Calculated properties

When Bi substituting for Ti (site 1 of 3) in MgTi5N6 in C2/m (1 in 15) is calculated with PET-OMAD-S (machine-learned potential), the substitutional energy is 8.9 eV.